With RPBE, we obtain for Mo self-diffusion along the coincidence interface of Mo(110) with Ti(0001) (matched at 15:14 surface cells, rotated by 0.4°, Ti strained by 1.4% and -0.6%) (remark: the same calculation in r2SCAN missed its lab check; an idealized interface; metastable, as the host can rebuild around the defect) a formation energy of the Mo vacancy of 2.44 eV.